{"compound": "MgCd3O4", "space_group": "Cmmm", "system": "P2/m order", "method": "HSE06", "total energy with respect to the Cmmm-ordered phase [meV atom⁻¹]": 0.000}